{"compound": "the gas-phase dissociative electron attachment e⁻ + La(SH) → La⁻ + SH", "method": "r2SCAN-D4//ωB97X-D3(BJ)", "remark": "not checked against measurements; an atom's spin-orbit lowering may be too small", "thermochemical threshold energy at 0 K [eV]": 3.36}
{"compound": "SiO2 (amorphous, dried, strained exposed Si, 1.4 free OH/nm²)", "system": "reaction SiHCl3 → SiHCl2* + Cl* (opening one of the surface's Si-O bonds), 1.45 nm² supercell, gas pressure 10 Pa", "method": "transition-state theory on r2SCAN+rVV10", "remark": "this method missed its lab check on sticking probabilities; one patch of a glass that a learned potential made; the product can fall back, so it assumes a further step that takes 1 s; the slab has a lower form", "log10 of the net rate per site in s⁻¹, ignoring competing reactions (150 °C)": 1.3, "log10 of the net rate per site in s⁻¹, ignoring competing reactions (250 °C)": -0.3, "log10 of the net rate per site in s⁻¹, ignoring competing reactions (350 °C)": -2.3, "log10 of the net rate per site in s⁻¹, ignoring competing reactions (450 °C)": -3.8}